DFT results

Sr4Ti3O10 in I4/mmm by r²SCAN => volumetric mass density 5.06 g/cm^3, energy above the lowest-energy combination of other phases -1 meV atom⁻¹, cohesive energy 6.32 eV atom⁻¹